Computed values

When SnGe$_2$SiO$_8$ (Pm, no. 6) is calculated with MACE-MPA-0 (machine-learned potential) (remark: doubtful: the cell and its end members may not have kept one structure), the energy of mixing from Ge3SiO8 and Sn3SiO8 in the P2/m structure is 27.40 meV/atom.